formula & space group & theory & electric field gradient V$_{zz}$ at Al [×10²¹ V/m²] & (V$_{xx}$ − V$_{yy}$)/V$_{zz}$ at the Al site & Al quadrupolar coupling constant C$_Q$ (absolute value) [MHz] & frequency of the uppermost Al NQR line [MHz] \\
\hline
La$_2$RhAl$_3$ & P6$_3$/mmc & DFT (r2SCAN) & -1.79 & 0.49 & 6.33 & 1.82 \\